First-principles data

CrB, (001) film, about 7 Å thick, with Fe for the outermost Cr
functional: PBE
electronic density of states near the Fermi level (within about 0.2 eV): 0.686 states/eV per atom
degree of spin polarisation around EF: -32.40 %
largest local spin magnetic moment μ_spin: 1.822 Bohr magnetons

θ-alumina in C2/m, neutral aluminum-site vacancy (VAl) (6-fold site), 30-atom host supercell, Al-rich regime
functional: PBE
remark: doubtful: it includes the strain energy of another functional's geometry
ΔEf: 12.28 eV

ordered Sn0.5Ge0.5 (0001) surface in R-3m, H-passivated thin film, t = 14.1 Å
functional: rVV10
work function φ: 4.63 eV

Fe4Ni (100) surface in C2/m, 17.5 Å thick film
functional: PBE
work function φ: 4.09 eV

TiPd2Zn (110) surface in P4/mmm, 6.8 Å thick film
functional: PBE
remark: doubtful: it includes the strain energy of another functional's geometry
surface energy: 1.37 J/m2

manganese selenide in P6_3/mmc
functional: PBEsol
remark: not the ground state
electronic density of states near the Fermi level (within about 0.2 eV): 0.747 states/eV per atom
average Fermi velocity: 3.901 10⁵ m/s
degree of spin polarisation around EF: -4.83 %
largest local spin magnetic moment μ_spin: 3.653 Bohr magnetons

strontium hydride bromide (100) surface in P4/nmm, 10.5 Å thick film
functional: PBEsol
surface energy: 0.51 J/m2

Fe2CoPd in P4/mmm
functional: PBEsol
a: 2.693 Å
c-axis lattice parameter: 6.667 Å
density: 9.512 g/cm^3
average nearest-neighbour interatomic distance: 2.477 Å
minimum nearest-neighbour distance: 2.420 Å

MgZrRuIn (110) surface in P4mm, 11.6 Å thick film
functional: optB88-vdW
electronic density of states near the Fermi level (within about 0.2 eV): 0.706 states/eV per atom

In2AlN3 in Cm, neutral nitrogen-site vacancy (VN) (site 4 of 6), relative to the pure elements, supercell of 24 atoms
functional: r2SCAN+D4
remark: doubtful: it includes the strain energy of another functional's geometry
ΔEf: 1.83 eV

indium phosphide, neutral indium-site vacancy (VIn), 32-atom supercell
functional: PBE
remark: doubtful: the moment doesn't fit the electron count, so bands are partly filled on this k-mesh
calculated largest energy gap near the Fermi level: 0.389 eV
calculated highest occupied to lowest unoccupied eigenvalue gap: 0.000 eV
expt.: undoped InP (F-43m): band gap 1.42 eV

TiSi3C4 (11-20) surface in P3m1, 6.3 Å thick film
functional: r2SCAN
average nearest-neighbour interatomic distance: 1.830 Å
vertical distance between the film's topmost and bottommost nuclei: 5.004 Å
minimum nearest-neighbour distance: 1.761 Å